Computed values

CsI2 (C2/m) (+1% (100) biaxial strain) was studied in PBEsol, where its V/N equals 53 Å^3/atom.
Sr2AsCl (R-3m) was studied in PBEsol (remark: without LO-TO splitting), where its highest-frequency Γ mode without LO–TO splitting equals 165 1/cm.
Within r²SCAN+SOC, BeZnPb2As4 (I-42m) is found to have a DOS within ~0.2 eV of E_F of 0.053 states/eV per atom.
Within PBE0, ScSeH (P-6m2) (on the lattice of ScSH) is found to have a theoretical E_gap of 2.0 eV.
Within EV93, LaCuO2 (P63/mmc) (remark: doubtful) is found to have a direction-averaged hole mass m_h (harmonic mean) of 2.261 m_0.
Within r²SCAN+rVV10, Sn2GeS5Se (P3m1) is found to have a ΔE_f of -0.5 eV/atom.
TaW3Mo4 (Pmmm) (-0.75% (100) biaxial strain) was studied in HISS (remark: doubtful), where its total energy per atom referenced to zero strain equals 3.610 meV/atom.
Within PBEsol, ordered Sr0.5Ba0.5TiN2 (P4mm) (remark: doubtful) is found to have an electron effective mass of 0.22 m_0.
Within LDA, KInS (P21/m) (remark: doubtful: it relaxed to a cell whose proportions differ from the given one's by over 8%) is found to have a bulk modulus B of 23 GPa.
ordered AlSeBr0.25Cl0.25I0.5 (P1) was studied in SG4 (remark: doubtful: it includes the strain energy of another functional's geometry), where its ΔE_f equals -0.9 eV/atom.
Within LDA, ZrRh2Cu (Fm-3m) (using the NbRh2Cu cell parameters) is found to have a theoretical E_gap of 0.0 eV.
Cs2PdH4 (P42/mnm) was studied in r2SCAN, where its one-third of the trace of the high-frequency dielectric tensor equals 2.787, its orientationally averaged refractive index in the long-wavelength limit equals 1.669 and its birefringence (n_e − n_o) equals 0.016.
Within r²SCAN-L, In4BiSb3 (P-43m) is found to have a theoretical E_gap of 0.0 eV.
CdGaSbTe (R3m) (+1.5% biaxial strain in the (0001) plane) was studied in r2SCAN, where its V/N equals 33 Å^3/atom.
Within r2SCAN, Ca3InPd4 (Im-3m) is found to have a theoretical E_gap of 0.0 eV.
Hf2S (P63/mmc) (+2.4% biaxial strain in (10-10), no Poisson relaxation) was studied in LDA (remark: doubtful), where its DOS within ~0.2 eV of E_F equals 0.508 states/eV per atom.